Calculated properties

[r2SCAN-D4//PBE0-D3(BJ)] gas-phase reaction BBr3(NH2Me) → BBr3 + MeNH2 (remark: this method missed its lab check): bond dissociation enthalpy, ΔH_298 = 131.6 kJ mol⁻¹
[PBEsol ΔSCF on r2SCAN+rVV10 geometries] hydroxyl-covered anatase TiO2(001) with a terminal OH density of 4.7 × 10¹⁴ cm⁻², C atom (in C6H15O3Ti; bonded to 3 H and C; one of 4 alike) of the adsorbed product of the step O-Ti(OiPr)3* + H2O → O-Ti(OH)(OiPr)2* + iPrOH (earlier: Ti(OiPr)4 binds at O-H and loses OiPr as iPrOH), adsorbed at a surface density of 0.78 × 10¹⁴ per cm² (remark: not checked against measurements; the real surface's full reconstruction is left out; the product may have lower forms): core-level C 1s binding-energy shift (relative to C bonded to 3 H and C in gaseous Ti(OiPr)4) = -0.29 eV